Computed values

* interstitial hydrogen in amorphous indium gallium zinc oxide (In:Ga:Zn = 2:2:1), N = 168 atoms, sample 8: HSE06 (relaxed in HSE06) + transition-state theory with r2SCAN prefactors (remark: a learned potential made the glass; the activation energy is too high, to judge by measurements) log10 of the defect's diffusivity in cm²/s (charge +1, at 100 °C) -18.3, log10 of the defect's diffusivity in cm²/s (charge +1, at 200 °C) -14.6, log10 of the defect's diffusivity in cm²/s (charge +1, at 300 °C) -12.2, log10 of the defect's diffusivity in cm²/s (charge +1, at 400 °C) -10.5
* added Na atom in a-GeO₂, charge state +1, averaged over the lowest-energy site in each cell: r2SCAN meta-GGA (remark: a learned potential made the glass) Bader charge of Na 0.91 e, net spin moment 0 μB
* amorphous silicon oxycarbide with 9% C and no H (modelled as Si42C10O64), one triplet O2 molecule: PBE0-D3(BJ) on r2SCAN+rVV10 geometries (remark: not checked against measurements; the glass is a bond-switching model; the search can miss sites where the gas takes an electron or reacts; in some cells the barrier is only a lower bound for its path) barrier to permeation (highest point of the easiest path through the glass, relative to the free gas, median over 5 cells) 0.43 eV, barrier to diffusion (highest point of the easiest path through the glass, relative to the lowest site, median over 5 cells) 0.67 eV
* reaction ZrF₂Cl₂(g) + e⁻ → ZrFCl₂⁺(g) + F(g) + 2e⁻: ωB97M-V//ωB97X-D3(BJ) (remark: not checked against measurements) thermochemical threshold energy at 0 K 14.45 eV
* wurtzite aluminum nitride in #186, aluminum vacancy, most stable configuration of each charge state: HSE06 hybrid DFT (remark: not checked against measurements) transition level above the valence band top at a hydrostatic volume change of -1.5% (-1/-2) 2.419 eV, transition level above the valence band top at a hydrostatic volume change of +1.5% (-1/-2) 2.353 eV, transition level above the valence band top at -2% biaxial strain in the (001) plane (-1/-2) 2.589 eV, transition level above the valence band top at +2% biaxial strain in the (001) plane (-1/-2) 2.128 eV, transition level above the valence band top at -1% strain under uniaxial stress along [100] in the most favourable orientation (-1/-2) 2.432 eV, transition level above the valence band top at +1% strain under uniaxial stress along [100] in the most favourable orientation (-1/-2) 2.343 eV
* bare Mo(110), ordered monolayer of the sulfonic acid C12H26O3S (R-SO3H → RSO3* + ½ H2, R = dodecyl), 4.09 molecules per nm², 2 per cell: optB88-vdW on rev-vdW-DF2 geometries (remark: not checked against measurements) reaction energy per molecule (from the uncoated surface and the gas, negative if favourable) -3.93 eV
* underdense amorphous InGaZnO₄ of density 5.53 g/cm³, In atom (bonded to 4 O and 1 H; to 5 O without the defect; 2.18 Å from the defect) at an O vacancy holding one H (charge -1; as H on metal; the missing O was bonded to 3 In and 1 Zn; nearest metals In at 1.7 Å, Zn at 2.0 Å, In at 2.5 Å, In at 2.7 Å and In at 2.8 Å): r2SCAN meta-GGA (remark: not checked against measurements; a learned potential made the glass; it may ionize in a larger cell; metals trap two of the electrons, and in HSE06 such forms are almost never as stable as charge +1; without the cell's charged background, about 0.2 eV higher per unit of positive charge; with the core hole its sign may differ) initial-state In 1s binding-energy shift (relative to its element's mean in the defect-free film) -0.13 eV, initial-state In 1s binding-energy shift (relative to the same atom without the defect) -0.20 eV
* gaseous Mo(C4H6)(CO)4, name: (butadiene)tetracarbonylmolybdenum: PBE0-D3(BJ)//ωB97X-D3(BJ) (remark: not checked against measurements) vertical ionization energy 7.70 eV, adiabatic ionization energy 7.48 eV, vertical electron affinity 0.59 eV, adiabatic electron affinity (the anion is rearranged) 1.05 eV, anion vertical detachment energy (the anion is rearranged) 1.99 eV